crystal	space group	case	theory	remark	result
TiNb2AlC2	P6_3/mmc, hexagonal	-	r²SCAN	-	bulk elastic modulus 201 GPa
ordered TiTa0.5Nb0.5CuAl5	I4/mmm, tetragonal	-	MACE-MPA-0 (machine-learned potential)	-	bulk elastic modulus 143 GPa
CoNi7B4	Amm2	-1% uniaxial strain along [001]	SOGGA	-	density of electronic states g(E) within roughly 0.4 eV on either side of the Fermi level 0.702 states/eV per atom; spin polarization near the Fermi level -7.82 %; max. atomic spin moment ms 0.552 μB
Eu2MgZnAl6	C222	-1.5% biaxial strain in the (100) plane	r²SCAN	-	magnetic moment per atom 1.40 μ_B/atom
ordered InCuHfSe2.5S0.5	Pm, monoclinic	-3% uniaxial strain along [100]	MACE-MPA-0 (machine-learned potential)	-	ΔE vs. the undeformed cell 1.143 meV/atom; uniaxial stress (+ tensile, − compressive) -0.265 GPa
Mg3HfRh8	P3m1, trigonal	-	r²SCAN	doubtful: it includes the strain energy of another functional's geometry	formation energy per atom -0.42 eV atom⁻¹
YGa	Cmcm, orthorhombic	+2% uniaxial strain along [100]	BEEF-vdW	-	density of electronic states g(E) within roughly 0.2 eV on either side of the Fermi level 0.829 states/eV per atom; average Fermi velocity 2.962 10⁵ m/s
PtPd2Se6	C2/m, monoclinic	-	optB88-vdW	-	density of electronic states g(E) within roughly 0.2 eV on either side of the Fermi level 0.340 states/eV per atom